Computed values

With DFT-r2SCAN, we obtain for Al incorporated on the Si sublattice in orthorhombic CuSiO$_3$ (space group Pmma) (with 25% aluminum) (remark: not the ground state) a net spin moment of the cell of 3 μB and a largest spin moment on one atom of 0.547 μB.
With DFT-r2SCAN, we obtain for Fe incorporated on the Co sublattice in cubic CoHfF$_6$ (space group Fm$\bar{3}$m) (1/4 substitution) a net spin moment of the cell of 13 μB and a largest spin moment on one atom of 3.857 μB.
Calculations on Ba substituting for Lu in LiLuC2O6 (space group R-3) (1 in 4) with r2SCAN+rVV10 yield a net spin moment of the cell of 1 μB and a largest spin moment on one atom of 0.043 μB.
Calculations on a neutral Sb vacancy (site 1 of 2) in VSb2Se4 (space group C2/m) (28-atom cell) with DFT (LDA) yield a net spin moment of the cell of 9 μB and a largest spin moment on one atom of 2.603 μB.
Calculations on the neutral S vacancy (next to 3 Sb) in rhombohedral CrSb$_3$S$_8$ (space group R$\bar{3}$m) (periodic cell with 24 atoms) with HSE12s yield a net spin moment of the cell of 3.613 μB and a largest spin moment on one atom of 2.907 μB.
Calculations on neutral antisite Te on the Ag sublattice in tetragonal Rb$_5$AgO$_2$Te (space group P4/mmm) (periodic cell with 36 atoms) with r2SCAN+D3(BJ)-ATM yield a net spin moment of the cell of 1 μB and a largest spin moment on one atom of 0.252 μB.
With LAK, we obtain for a neutral H interstitial in RbMnO6I (space group P312) (27-atom cell) a net spin moment of the cell of 8 μB and a largest spin moment on one atom of 2.720 μB.
Calculations on Br incorporated on the O sublattice in tetragonal Cs$_4$RuO$_4$ (space group I4/m) (1/16 substitution) with Hartree-Fock (remark: not the ground state) yield a net spin moment of the cell of 7 μB and a largest spin moment on one atom of 1.448 μB.
With DFT-PBEsol, we obtain for Zn substituting for In in a sheet of In2Po5 (1 in 10) (remark: doubtful) a net spin moment of the cell of 0.346 μB and a largest spin moment on one atom of 0.037 μB.
With DFT-PBEsol, we obtain for Se incorporated on the Br sublattice in zinc-blende LiBr (1/27 substitution) a net spin moment of the cell of 1 μB and a largest spin moment on one atom of 0.537 μB.
With DFT (LDA), we obtain for Co on a lattice site (site 2 of 2) in trigonal S (space group P3$_2$) (1/27 substitution) a net spin moment of the cell of 3 μB and a largest spin moment on one atom of 1.843 μB.
Calculations on vanadium incorporated on the Al sublattice (6-fold site) in delta-Pd$_2$Al$_3$ (1/18 substitution) with HSEsol (remark: doubtful) yield a net spin moment of the cell of 2.835 μB.
With r2SCAN0, we obtain for Pt substituting for Pb in rock-salt PbTe (space group Fm-3m) (1 in 16) (remark: doubtful) a net spin moment of the cell of 2 μB and a largest spin moment on one atom of 0.847 μB.
Calculations on the neutral P vacancy in orthorhombic B$_4$PAs$_2$Sb (space group Pmm2) (periodic cell with 32 atoms) with vdW-DF-cx (remark: doubtful) yield a net spin moment of the cell of 0.498 μB and a largest spin moment on one atom of 0.082 μB.
Calculations on the neutral Al vacancy (site 2 of 3) in rhombohedral GaAl$_5$P$_6$ (space group R3) (periodic cell with 48 atoms) with WC (remark: doubtful: the moment doesn't fit the electron count, so bands are partly filled on this k-mesh) yield a net spin moment of the cell of 2.858 μB and a largest spin moment on one atom of 0.199 μB.
Calculations on monoclinic Mg$_{11}$MnB$_4$N$_{12}$ (space group Cm) (dopants on nearby sites) with DFT-PBEsol yield a net spin moment of the cell of 8 μB and a largest spin moment on one atom of 3.490 μB.
Calculations on Ni incorporated on the Al sublattice in D0c Pt$_3$Al (1/8 substitution) with DFT-r2SCAN yield a net spin moment of the cell of 0.003 μB and a largest spin moment on one atom of 0.000 μB.
With DFT (LDA), we obtain for neutral antisite Cu on the In sublattice (next to 6 Co) in hexagonal CoCuIn$_2$ (space group P6/mmm) (periodic cell with 36 atoms) (remark: doubtful) a net spin moment of the cell of 11.27 μB.
With DFT (LDA), we obtain for Ag incorporated on the Se sublattice in beta-GaSe (1/16 substitution) (remark: doubtful) a net spin moment of the cell of 0.432 μB and a largest spin moment on one atom of 0.042 μB.
Calculations on Hg incorporated on the In sublattice (site 2 of 3) in monoclinic ordered In$_{0.375}$Al$_{0.625}$P$_{0.75}$As$_{0.25}$ (space group Pm) (1/6 substitution) with RS-DDH (remark: doubtful) yield a net spin moment of the cell of 0.000 μB and a largest spin moment on one atom of 0.000 μB.
With DFT-PBEsol, we obtain for the neutral Se vacancy in cubic CsLiSeO$_4$ (space group F$\bar{4}$3m) (periodic cell with 56 atoms) (remark: doubtful: the cell's symmetry or starting geometry may have kept it from a lower structure) a net spin moment of the cell of 6 μB and a largest spin moment on one atom of 1.370 μB.
With DFT-PBEsol, we obtain for Mg incorporated on the Li sublattice in orthorhombic LiScTi$_2$O$_6$ (space group Pmc2$_1$) (1/4 substitution) a net spin moment of the cell of 1 μB and a largest spin moment on one atom of 0.119 μB.
With DFT-r2SCAN, we obtain for Pt substituting for Ni (site 4 of 5) in Ru2Co3Ni5 (space group P3m1) (20% Pt) (remark: doubtful: the cells may be in different spin or electronic states, so their differences needn't come from the stated change) a net spin moment of the cell of 9.117 μB.
Calculations on Ni substituting for Pt (site 1 of 5) in WPt14Pd (space group P4/mmm) (1 in 28) with DFT-HSE06 (remark: doubtful) yield a net spin moment of the cell of 8.122 μB.